Task: estimate the r²SCAN+rVV10 result for Ga2TeS2 (space group I41md).
Answer: theoretical energy band gap 2.43 eV

Task: estimate the Boltzmann equation in r²SCAN+rVV10 result for Si2Se (space group Cmcm) (remark: without scattering by electrons).
Answer: lattice thermal conductivity anisotropy κ_max/κ_min at 300 K (dispersion-corrected r2SCAN) 15.2, worst-direction phonon thermal conductivity kph at 300 K (Boltzmann transport, r2SCAN) 2.04 W m⁻¹ K⁻¹ and direction-averaged lattice contribution to the thermal conductivity at 300 K from Boltzmann transport theory at the r2SCAN level 20.03 W m⁻¹ K⁻¹

Task: estimate the r²SCAN result for La3As2Se (space group Immm).
Answer: V/N 29.3 Å³/atom

Q: What does Slack's formula on r²SCAN's elastic constants give for InAlS3 (space group P61)?
A: The phonon thermal conductivity at T = 300 K (Slack model) is 1.31 W m⁻¹ K⁻¹.

Q: What does r²SCAN+rVV10 give for Hf5Sn4 (space group P63/mcm)?
A: The V/N is 21.3 Å³/atom.

Q: What does r²SCAN, for the best-conducting or the mean polarisation give for In2Ta3S6 (space group R32) (remark: above a zero of ε1 at 0.74 eV that is too damped to count)?
A: The lowest plasmon excitation energy (polarization-averaged or polarized along the best-conducting direction) is 19.95 eV.

Q: What does r²SCAN give for Sr4MoO6 (space group R-3c)?
A: The bulk modulus B is 103 GPa.

Task: estimate the r²SCAN result for CsPrS2 (space group R-3m) (remark: 4f moments left out).
Answer: net magnetic moment μ 0.00 μ_B/atom